Simulation summary

α-quartz SiO2(0001) with 9.7 geminal silanols per nm², etch step (*O)2Si(OH)2 + HF(g) + NH3(g) → (*O)SiF(OH)2 + *OH + NH3(g) (HF breaking the Si-O back bond, with NH3 as the proton's relay), 1.44 nm² cell by ωB97M-V//r²SCAN+rVV10 with a CCSD(T) cluster correction (remark: r2SCAN+rVV10 missed its lab check on barriers; a lower path may exist) => activation barrier (from the adsorbed state) 1.44 eV, transition-state energy (relative to the separated reactants) 0.44 eV, reverse barrier (from an intermediate) 0.76 eV